Computed values

| crystal | symmetry | system | functional | remark | heat of formation [eV atom⁻¹] | experiment |
|---|---|---|---|---|---|---|
| Sn₂GeSi₄C₃ | Cm | - | PET-MAD-S 1.6 (machine-learned potential) | - | 0.35 | - |
| CaFe₂SiP | I4mm | - | DFT (r2SCAN) | doubtful: it includes the strain energy of another functional's geometry | -0.51 | - |
| V₂O₅ (divanadium pentoxide) | C2/m | free-standing 2D crystal, 1 layer | mBEEF | doubtful: it includes the strain energy of another functional's geometry | -2.42 | - |
| hafnium titanium indium carbide (Hf₂Ti₄In₂C) | I4/mmm | - | DFT (LDA) | doubtful: it includes the strain energy of another functional's geometry | -0.37 | - |
| lanthanum chromium boride (LaCrB₄) | Cmmm | - | DFT (PBEsol) | - | -0.49 | - |
| Mo₃Ge₂Si₄ | I4/mmm | - | hybrid DFT (HSE06) | doubtful: it includes the strain energy of another functional's geometry | -0.41 | - |
| intermetallic Ti₂NbMo₅ | I4/mmm | - | SCAN+rVV10 | - | -0.10 | - |
| hafnium titanium nitride (Hf₆TiN₇) | I4/mmm | - | MS1 | doubtful: it includes the strain energy of another functional's geometry | -1.73 | - |
| Sc₃Sb₂S | P3̄m1 | - | DFT (PBEsol) | - | -1.29 | - |
| SnPbGe₆Se₆Te₂ | Pm | - | WC | doubtful: it includes the strain energy of another functional's geometry | -0.26 | - |
| HfN | P63/mmc | - | MACE-MPA-0 (machine-learned potential) | - | -1.78 | HfN (B1, Fm-3m): formation enthalpy -88.2 kcal/mol (298 K) |
| coesite (SiO2) | C2/c | - | MACE-MPA-0 (machine-learned potential) | - | -2.94 | formation enthalpy -906.9 kJ/mol (coesite, 298 K) |
| Hg₃S₂Se | Cc | - | rMS-RPBEl | doubtful: it includes the strain energy of another functional's geometry | -0.09 | - |
| lanthanum cobalt germanide (LaCoGe₃) | I4mm | - | DFT (r2SCAN) | - | -0.58 | - |
| tantalum germanide (Ta₃Ge₂) | P4/mbm | - | PET-MAD-S 1.6 (machine-learned potential) | - | -0.34 | - |
| K₄InBrCl₄ | Cm | - | PET-OMAD-S (machine-learned potential) | - | -1.71 | - |
| MgCd2Se2Te | Cmc21 | - | DFT (PBEsol) | - | -0.70 | - |
| CdSn5TeS5 | Cm | - | DFT (r2SCAN) | - | -0.41 | - |
| Ti6CrIr5 | Cmmm | - | hybrid DFT (HSE06) | - | -0.86 | - |
| intermetallic Fe₅Al₆ | Immm | - | MACE-MPA-0 (machine-learned potential) | - | -0.29 | - |
| Sc3PdGaSn | I4/mmm | - | SevenNet-l3i5 (machine-learned potential) | - | -0.70 | - |
| ScGa₁₁Ge₆O₃₀ | P1 | - | DFT (r2SCAN) | - | -2.03 | - |
| Mn₂GeI₆ | P3̄1m | - | r²SCAN+rVV10 | not the ground state | -0.93 | - |
| CaSn2 | R-3m | - | hybrid DFT (HSE06) | doubtful: it includes the strain energy of another functional's geometry | -0.49 | - |